With r²SCAN, we obtain for hexagonal InSc₄C₂Sb in P-6m2 an absorption of a small sphere in water (400 to 700 nm) of 21 μm²/μm³ and an absorption of a small sphere in water (700 to 1350 nm) of 5.4 μm²/μm³.
Calculations on tetragonal Sn₂Pd₂La in I4/mmm with r²SCAN yield an absorption of a small sphere in water (400 to 700 nm) of 23 μm²/μm³ and an absorption of a small sphere in water (700 to 1350 nm) of 8.4 μm²/μm³.
Calculations on tetragonal In₂Pd₅Hf in I4/mmm with r²SCAN yield an interband ε2 (3 eV) of 18 and an interband ε2 (5 eV) of 8.0.
With r2SCAN+U shifted to the HSE06 gap, we obtain for Sr2V(BO3)2 in R-3m a refractive index at long wavelengths of 1.80, an electronic permittivity of 3.22, a refractive index at 589 nm of 1.82, a birefringence at long wavelengths of 0.080, a birefringence at 589 nm of 0.084 and a Abbe number of 46.
With r2SCAN+rVV10, we obtain for tetragonal Ag₂BaTe₂ in I4/mmm an electron mass (in the ab plane) of 0.25 m_e and an electron mass (along c) of 0.90 m_e.
Calculations on Ti2FeRhSb2 in R3m with r²SCAN yield a largest spin moment within a sphere of 1.93 μB.
Calculations on orthorhombic Al₄ZnCa₃O₁₀ in Pca2₁ with HSE06 yield a calculated band gap of 5.38 eV.
With r²SCAN, we obtain for tetragonal Sn₃FeLa in I4mm a field gradient Vzz (La) of -1.04 ×10²¹ V/m², a field gradient's asymmetry (La) of 0.00, a quadrupole coupling size (La) of 5.17 MHz, a highest NQR line (La) of 1.11 MHz, a field gradient Vzz (Fe) of 0.71 ×10²¹ V/m² and a field gradient's asymmetry (Fe) of 0.00.